First-principles data

r2SCAN gives Ge on Si's site next to a vacancy of Si in α-quartz SiO2 in P3221 (charge 0, atom: Si with 4 O at 1.62 to 1.65 Å, 3.6 Å from the defect) a Bader charge of Si (ground state) of 3.26 e and a change in the Bader charge of Si (from the perfect crystal) of 0.00 e.